Cu on Ti's site in TiSi (Pnma) was studied in RPBE (remark: not checked against measurements), where its formation energy relative to that of Cu's most stable site (extreme Ti-rich limit, where a native defect costs no energy) equals 4.21 eV, its formation energy relative to that of Cu's most stable site (extreme Si-rich limit, where a native defect costs no energy) equals 0.00 eV and its formation energy relative to that of Cu's most stable site (chemical potentials midway between their two extremes) equals 1.01 eV.